At the vdW-DF2 level, In2GaAs3 (Imm2) ([001]–[100] shear strain: +6.75%) shows an E_strain of 12.84 meV/atom and a τ_shear of 2.014 GPa.
According to PBEsol, Tl2BiSbSe4 (C2/m) (+2% biaxial strain in the (010) plane) has an E_strain of 5.356 meV/atom and an avg. in-plane stress (+ = tension) of 1.505 GPa.
According to RPBE, Ni2GeSi (P21/m) (+0.8% biaxial strain in the (100) plane) (remark: doubtful) has an E_strain of 0.770 meV/atom.
At the PET-OMat-S (machine-learned potential) level, LaYAl2O6 (R32) (-2.4% biaxial strain in the (0001) plane) shows an E_strain of 17.86 meV/atom and an avg. in-plane stress (+ = tension) of -11.50 GPa.
At the LDA level, PbTiS3 (R3m) (under uniaxial strain of +3% in the [11-20] direction) shows an E_strain of 5.095 meV/atom and a uniaxial normal stress (compression negative) of 2.509 GPa.
According to PET-OMat-S (machine-learned potential), GaAl5P3As3 (P3m1) (+2% biaxial strain in the (0001) plane, other dimensions held) has an E_strain of 9.607 meV/atom and an avg. in-plane stress (+ = tension) of 3.327 GPa.
According to EAM (force field), TaW6Mo (R-3m) ([0001]–[1-100] shear strain: +2.25%) has an E_strain of 3.517 meV/atom and a τ_shear of 3.116 GPa.
According to PET-OMAD-S (machine-learned potential), Ge3Si13 (Cm) ((001) plane strained biaxially by +1.6%, remaining dimensions unchanged) has an E_strain of 6.197 meV/atom and an avg. in-plane stress (+ = tension) of 2.954 GPa.
According to PET-OMat-S (machine-learned potential), LiFePO4 (Pnma) (+1% biaxial strain in the (001) plane) has an E_strain of 1.217 meV/atom and an avg. in-plane stress (+ = tension) of 1.733 GPa.
At the GFN1-xTB (tight binding) level, AlGa3P4 (P-43m) (+2.4% biaxial strain in the (001) plane, other dimensions held) shows an E_strain of 11.74 meV/atom and an avg. in-plane stress (+ = tension) of 3.347 GPa.
According to PET-OMat-S (machine-learned potential), Nb2MoRu9 (P4/mmm) (-1.5% biaxial strain in the (110) plane) has an E_strain of 10.68 meV/atom and an avg. in-plane stress (+ = tension) of -8.012 GPa.
At the MACE-MPA-0 (machine-learned potential) level, Ta3CN2 (Amm2) ((001) plane strained biaxially by -1.5%, remaining dimensions unchanged) shows an E_strain of 11.59 meV/atom and an avg. in-plane stress (+ = tension) of -11.35 GPa.
According to MS2, SnSi3Ge4 (Amm2) (-3% (001) biaxial strain) has an E_strain of 19.84 meV/atom and an avg. in-plane stress (+ = tension) of -4.696 GPa.
According to LDA, RbKS3 (Cmc21) (+3% uniaxial deformation along [001], cell otherwise fixed) has an E_strain of 2.111 meV/atom and a uniaxial normal stress (compression negative) of 0.827 GPa.
According to PBEsol, ScInAl2N4 (I-4) (-2% biaxial strain in the (001) plane) has an E_strain of 5.794 meV/atom and an avg. in-plane stress (+ = tension) of -3.767 GPa.
At the PET-MAD-S 1.6 (machine-learned potential) level, CsAuCuCl3 (Ama2) (+1.6% uniaxial deformation along [100], cell otherwise fixed) shows an E_strain of 0.722 meV/atom and a uniaxial normal stress (compression negative) of 0.484 GPa.
At the PET-OMat-S (machine-learned potential) level, Hf3Ti2N5 (R-3m) (under uniaxial strain of +2% in the [0001] direction) shows an E_strain of 4.362 meV/atom and a uniaxial normal stress (compression negative) of 6.320 GPa.
At the vdW-DF-C09 level, wurtzite GaSb (P63mc) (-1% biaxial strain in the (0001) plane) shows an E_strain of 2.301 meV/atom and an avg. in-plane stress (+ = tension) of -1.238 GPa.
According to PET-OMat-S (machine-learned potential), Ni4AgCuSn2 (R-3m) (under uniaxial strain of +1.6% in the [1-100] direction) has an E_strain of -0.042 meV/atom and a uniaxial normal stress (compression negative) of -0.096 GPa.
At the PBEsol level, a sheet of Hf2SSe2Te (+1.6% biaxial strain in its plane) shows an E_strain of 4.453 meV/atom and a mean normal membrane stress (tension positive) of 1.156 N/m.
According to optB88-vdW, Sn2GeSeTe2 (P-3m1) ([0001]–[1-100] shear strain: +3.6%) has an E_strain of 5.512 meV/atom and a τ_shear of 1.621 GPa.
According to LDA, AlBN2 (Pmc21) (+2% uniaxial strain along [100]) has an E_strain of 4.559 meV/atom and a uniaxial normal stress (compression negative) of 9.150 GPa.
At the PET-OMat-S (machine-learned potential) level, Cd2VAsO7 (C2/m) ([100]–[010] shear strain: +5.4%) shows an E_strain of 4.623 meV/atom and a τ_shear of 1.884 GPa.
According to MACE-MPA-0 (machine-learned potential), Rb2Ca2AsSb (P4mm) (+1% (001) biaxial strain) has an E_strain of 0.779 meV/atom and an avg. in-plane stress (+ = tension) of 0.329 GPa.